Q: What does PBEsol ΔSCF on r²SCAN+rVV10 geometries give for a surface O atom (bonded to 2 Hf, and to Mg of the adsorbate; level with the adsorbate-free surface's top heavy atom) beside intact adsorbed MgCp2 on clean (-111)-oriented monoclinic HfO$_2$ surface (at a coverage of 0.76/nm²) (remark: its lab check passed, but had no case like this; partly dissociated, with a bond stretched by over 18%)?
A: The O 1s core ionization energy (relative to the vacuum level of the surface with no adsorbate, calibrated using one experimental peak) is 535.09 eV and the oxygen 1s core-electron binding energy shift (ΔCEBE) from the same level in the substrate is -0.56 eV.